Formula & System & Theory & Remark & Fermi contact coupling A$_{iso}$ of ¹⁷O [MHz] & ¹⁷O hyperfine tensor eigenvalue closest to zero [MHz] & Intermediate-magnitude principal component of the oxygen-17 hyperfine interaction [MHz] & Largest-magnitude principal component of the oxygen-17 hyperfine interaction [MHz] \\
\hline
amorphous InGaZnO4 (cooled at 270 K/ps) & O atom (neighbours In at 2.10 Å (which has 4 O), In at 2.15 Å (5 O), In at 2.18 Å (5 O), Zn at 2.38 Å (5 O); 2.52 Å from the defect) at interstitial H (charge 0; as H on metal; nearest metals Zn at 1.8 Å, In at 2.1 Å, In at 2.7 Å, Ga at 3.2 Å and In at 3.5 Å) & HSE06 on r2SCAN geometries & a learned potential made the glass; the structure isn't a minimum in HSE06; this form is never the stable one in HSE06 & -17.3 & 6.3 & 6.7 & -64.8 \\